First-principles data

Within r²SCAN+rVV10, C2/m Nb6C5(11-1) on C2/m CuAl(001) is found to have a separation work of 3.58 J/m2, a minimum distance across the interface d_min of 1.96 Å and a work function of the film minus that of the substrate of -0.842 eV.
Within r²SCAN+rVV10, the Zr2Ni(110)/GdSb(100) interface is found to have a separation work of 2.13 J/m2, a minimum distance across the interface d_min of 2.88 Å and a work function of the film minus that of the substrate of -0.638 eV.
Within r²SCAN+rVV10, the TaN(10-10) [P-62m]/As2Te3(100) interface (remark: this method failed a lab check: work of separation) is found to have a separation work of 1.74 J/m2.
Within r²SCAN+rVV10, the Li2O(111)/Rb2O(111) interface is found to have a separation work of 0.198 J/m2, a minimum distance across the interface d_min of 2.76 Å and an interface dipole Δ of 0.373 eV.
Within r²SCAN+rVV10, SnO2(110) with a Bi(0001) overlayer (remark: this method failed a lab check: a work of adhesion's change between two substrates) is found to have an ideal work of separation (W_sep) of 0.690 J/m2, a work of adhesion (limited to the metal's work of cohesion) of 0.622 J/m2 and a Young contact angle θ_Y of 0 deg.
P63/mmc Na3Sb(0001) on C2/m MnPS3(001) was studied in r²SCAN+rVV10, where its separation work equals 0.298 J/m2, its minimum distance across the interface d_min equals 2.90 Å and its interface dipole Δ equals -1.24 eV.
Within r²SCAN+rVV10, the body-centered cubic W(110)/Zr(0001) interface, lattice match 4 is found to have a separation work of 4.95 J/m2, a minimum distance across the interface d_min of 2.79 Å and a work function of the film minus that of the substrate of 0.624 eV.
Within r²SCAN+rVV10, the SrO(100)/monoclinic Al2O3(100) interface is found to have a separation work of 0.783 J/m2, a minimum distance across the interface d_min of 1.90 Å and an interface dipole Δ of -2.10 eV.
Within r²SCAN+rVV10, the Ti2AlN(0001)/Cu(100) interface, lattice match 2 is found to have a separation work of 4.46 J/m2, a minimum distance across the interface d_min of 2.51 Å and a work function of the film minus that of the substrate of 0.289 eV.
the TiH2(101)/Cr3C2(001) interface was studied in r²SCAN+rVV10, where its separation work equals 3.42 J/m2, its minimum distance across the interface d_min equals 1.69 Å and its work function of the film minus that of the substrate equals -0.591 eV.
the TaAs2(20-1)/Ni3Se2(10-11) interface was studied in r²SCAN+rVV10, where its separation work equals 1.21 J/m2, its minimum distance across the interface d_min equals 2.29 Å and its work function of the film minus that of the substrate equals 0.543 eV.
Within r²SCAN+rVV10, the SiTe2(01-11)/cubic TaN(100) interface, lattice match 2 is found to have a separation work of 1.69 J/m2, a minimum distance across the interface d_min of 2.61 Å and a work function of the film minus that of the substrate of 1.84 eV.
Within r²SCAN+rVV10, the Ag2F(10-10)/Ca4P2O(001) interface (remark: this method failed a lab check: work of separation) is found to have a separation work of 2.21 J/m2.
R-3m KLaO2(0001) on P-3m1 Ge2As2Te5(0001) was studied in r²SCAN+rVV10, where its separation work equals 0.328 J/m2, its minimum distance across the interface d_min equals 3.54 Å and its interface dipole Δ equals -2.81 eV.
Within r²SCAN+rVV10, the cubic ZnS(111)A/AgScSe2(10-10) interface is found to have a separation work of 1.13 J/m2, a minimum distance across the interface d_min of 2.39 Å and an interface dipole Δ of -0.996 eV.
the ZrRh3(110)/Cu2SnS3(010) interface was studied in r²SCAN+rVV10 (remark: this method failed a lab check: work of separation), where its separation work equals 3.03 J/m2.
Within r²SCAN+rVV10, the SrGa4(112)/CuAl(001) interface, lattice match 2 is found to have a separation work of 1.96 J/m2, a minimum distance across the interface d_min of 2.44 Å and a work function of the film minus that of the substrate of -0.627 eV.
Within r²SCAN+rVV10, Fm-3m LaMg3(100) on Pnma TiB(101) is found to have a separation work of 2.82 J/m2, a minimum distance across the interface d_min of 2.35 Å and a work function of the film minus that of the substrate of -0.603 eV.
Within r²SCAN+rVV10, Ta2C(01−11) with a Re(0001) overlayer is found to have an ideal work of separation (W_sep) of 4.66 J/m2, a work of adhesion (limited to the metal's work of cohesion) of 4.66 J/m2, a Young contact angle θ_Y of 63.1 deg and an interface spacing of 2.09 Å.
the Sb2Se3(100)/Gd3BiO3(100) interface was studied in r²SCAN+rVV10, where its separation work equals 0.773 J/m2, its minimum distance across the interface d_min equals 2.91 Å and its interface dipole Δ equals 0.950 eV.
the Fe3Al2Si4(010)/PbSe(110) interface was studied in r²SCAN+rVV10 (remark: this method failed a lab check: work of separation), where its separation work equals 1.57 J/m2.
Within r²SCAN+rVV10, the NaI(110)/KBiS2(10-14) interface is found to have a separation work of 0.265 J/m2, a minimum distance across the interface d_min of 2.94 Å and an interface dipole Δ of 0.602 eV.
MoC(10−10) with an AgMg(110) overlayer was studied in r²SCAN+rVV10, where its ideal work of separation (W_sep) equals 2.59 J/m2, its work of adhesion (limited to the metal's work of cohesion) equals 2.18 J/m2, its Young contact angle θ_Y equals 0 deg and its interface spacing equals 1.95 Å.
Within r²SCAN+rVV10, P4/nmm PaAs2(001) on C2/m CuAl(10-1), fit 2 is found to have a separation work of 1.67 J/m2, a minimum distance across the interface d_min of 2.34 Å and a work function of the film minus that of the substrate of 0.112 eV.
Within r²SCAN+rVV10, R-3m RbSmO2(10-14) on F-43m ZnS(110) is found to have a separation work of 0.684 J/m2, a minimum distance across the interface d_min of 1.94 Å and an interface dipole Δ of -2.74 eV.
Within r²SCAN+rVV10, the Ni3Ge(100)/Cu(100) interface, lattice match 2 is found to have a separation work of 5.10 J/m2, a minimum distance across the interface d_min of 2.47 Å and a work function of the film minus that of the substrate of 0.409 eV.
the Tc(0001)/Os(0001) interface was studied in r²SCAN+rVV10, where its separation work equals 6.53 J/m2, its minimum distance across the interface d_min equals 2.70 Å and its work function of the film minus that of the substrate equals -0.700 eV.
Within r²SCAN+rVV10, the Dy2O2Te(103)/AlInAs2(112) [zincblende (110)] interface is found to have a separation work of 1.04 J/m2, a minimum distance across the interface d_min of 1.84 Å and an interface dipole Δ of -1.10 eV.
Within r²SCAN+rVV10, P63mc AlN(10-10) on P6322 BaAl2O4(10-10), fit 2 is found to have a separation work of 3.35 J/m2, a minimum distance across the interface d_min of 1.82 Å and an interface dipole Δ of 1.52 eV.
Within r²SCAN+rVV10, the Zr3O(0001)/Bi2Te3(0001) interface (remark: this method failed a lab check: work of separation) is found to have a separation work of 2.31 J/m2.
Within r²SCAN+rVV10, the Li3NbO4(100)/BaCu2O2(001) interface is found to have a separation work of 1.02 J/m2, a minimum distance across the interface d_min of 1.91 Å and an interface dipole Δ of 0.869 eV.
Within r²SCAN+rVV10, Fd-3m NdMg2(111) on Fm-3m Co2FeAl(111) is found to have a separation work of 3.11 J/m2, a minimum distance across the interface d_min of 2.44 Å and a work function of the film minus that of the substrate of -0.753 eV.